r²SCAN on HSE06 geometries run on wurtzite GaN, Ca replacing Ga adjacent to As replacing N, charge 0, spin 1/2, about C3v symmetry, nucleus: Ca with 4 N at 2.19 to 2.50 Å and 1 As at 2.63 Å, part of the defect, 2.63 Å from the atom with the most spin finished: ⁴³Ca nuclear quadrupole coupling constant = -6.41 MHz, spin density integrated over the atom's Voronoi cell = 0.087 electrons
HSE run on α-Al2O3 in R-3c, Ca on Al's site next to F on O's site, charge +2, spin 1, about C1 symmetry, nucleus: Ca with 1 F at 2.10 Å and 5 O at 2.14 to 2.28 Å, part of the defect, 4.06 Å from the atom with the most spin (remark: the sign means little, as η is near 1) finished: ⁴³Ca nuclear quadrupole coupling constant = 1.87 MHz, EFG asymmetry (V_xx − V_yy)/V_zz = 0.90